Computed values

- Tl2NbBr6 (P21/c): r2SCAN+rVV10 electron density of states mass 1.1 m_e, effective density of conduction states at 300 K 2.9e+19 per cm³, distance to the next conduction band of its spin 0.00 eV, distance to the conduction bottom of the other spin 0.47 eV, hole mass 3.2 m_e, hole density of states mass 2.7 m_e